Simulation summary

## amorphous Al2O3 with 7.2 OH per nm², reaction Mo(cht)(CO)3 → Mo(cht)(CO)2* + CO (Mo(cht)(CO)3 = tricarbonyl(cycloheptatriene)molybdenum) at a full inhibitor layer of acetylacetone (enol) (bound by Hacac + OH* → C5H7O2* + H2O; 3.6 per nm²), less one molecule per cell,, 1.11 nm² cell
rev-vdW-DF2//r2SCAN+rVV10 results
remark: not checked against measurements; a lower path may exist; an unconfirmed saddle; one patch of a glass that a learned potential made; the slab has a lower form
apparent barrier (transition state vs. separated reactants): 2.39 eV
barrier height measured from the adsorbed state: 3.01 eV
inhibitor-induced shift in transition-state energy (inhibited minus uninhibited surface, each at its best site): 1.96 eV

## a-SiO2 slab with 4.1 surface OH per nm², reaction [CH3O3S]* + Ru(EtCp)2 → EtCp* + [CH3O3S]Ru(EtCp) (Ru(EtCp)2 = bis(ethylcyclopentadienyl)ruthenium) at a full inhibitor layer of methanesulfonic acid (bound by MeSO3H + OH* → CH3SO3* + H2O; 3.4 per nm²), less one molecule per cell,, 1.45 nm² of surface per supercell
ωB97M-V//r2SCAN+rVV10 results
remark: not checked against measurements; from a constrained structure, not a true saddle; one patch of a glass that a learned potential made; the constraint may raise the top; the slab has a lower form
apparent barrier (transition state vs. separated reactants): 2.97 eV
barrier height measured from the adsorbed state: 3.94 eV

## Ru(0001) (clean surface), reaction Ru(tmm)(CO)3 → C7H5O3Ru* + H* (by C-H scission; Ru(tmm)(CO)3 = tricarbonyl(trimethylenemethane)ruthenium) at a full inhibitor layer of methanethiol (bound by MeSH → CH3S* + ½ H2; 6.3 per nm²), less one molecule per cell,, 1.57 nm² of surface per supercell
r2SCAN+rVV10 results
remark: not checked against measurements; an unconfirmed saddle; the inhibitors move aside, over an unknown barrier
apparent barrier (transition state vs. separated reactants): 0.11 eV
barrier height measured from the adsorbed state: 0.73 eV
inhibitor-induced shift in transition-state energy (inhibited minus uninhibited surface, each at its best site): 3.74 eV

## W(110) (clean surface), reaction Hf(NMe2)4 → C8H23HfN4* + H* (by C-H scission; Hf(NMe2)4 = tetrakis(dimethylamido)hafnium) at a full inhibitor layer of acetylacetone (enol) (bound by Hacac → C5H7O2* + ½ H2; 2.7 per nm²), 1.48 nm² of surface per supercell
rev-vdW-DF2//r2SCAN+rVV10 results
remark: not checked against measurements; an unconfirmed saddle
apparent barrier (transition state vs. separated reactants): 1.19 eV
barrier height measured from the adsorbed state: 1.83 eV
inhibitor-induced shift in transition-state energy (inhibited minus uninhibited surface, each at its best site): 4.23 eV

## amorphous Si3N4 film surface with NH2 and NH site densities of 4.3 and 4.3 nm⁻², respectively, reaction Mo(CO)6 → MoC6O6(NH2)* (in which the surface's Si-N bond parts, with what it took from the surface in brackets) at a full inhibitor layer of HCOOH (bound by HCOOH + NH2* → CHO2* + NH3; 4.3 per nm²), 1.16 nm² of surface per supercell
r2SCAN+rVV10 results
remark: not checked against measurements; its edge-sharing tetrahedra may be unusually reactive; one patch of a glass that a learned potential made; the slab has a lower form
apparent barrier (transition state vs. separated reactants): 0.86 eV
barrier height measured from the adsorbed state: 1.42 eV
inhibitor-induced shift in transition-state energy (inhibited minus uninhibited surface, each at its best site): -0.14 eV
ΔE, separated reactants → adsorbed products: -0.68 eV